Simulation summary

DFT-r2SCAN gives Zn2(SO3)(SO4) [P-1] a ⟨q_Bader⟩(Zn) of 1.44 e, a ⟨q_Bader⟩(S) of 3.33 e and a ⟨q_Bader⟩(O) of -1.36 e. DFT-r2SCAN predicts that F9 Hg2 Rb3 Zn1 [P-3m1, No. 164] has a ⟨q_Bader⟩(Rb) of 0.91 e, a ⟨q_Bader⟩(Hg) of 1.31 e, a ⟨q_Bader⟩(Zn) of 1.53 e and a ⟨q_Bader⟩(F) of -0.77 e. r2SCAN+rVV10 predicts that Ca2YScTe4 [P2/m] has a ⟨q_Bader⟩(Ca) of 1.41 e, a ⟨q_Bader⟩(Y) of 1.71 e, a ⟨q_Bader⟩(Sc) of 1.55 e and a ⟨q_Bader⟩(Te) of -1.52 e. DFT-r2SCAN gives Ag2 O8 Sr5 [I4/mmm, No. 139] a ⟨q_Bader⟩(Ag) of 0.99 e, a ⟨q_Bader⟩(Sr) of 1.59 e and a ⟨q_Bader⟩(O) of -1.24 e.